{"formula": "Ti4InAlN2", "sg": "P-6m2", "xc": "PET-OMAD-S (machine-learned potential)", "volume per atom [Å³ per atom]": 13.4}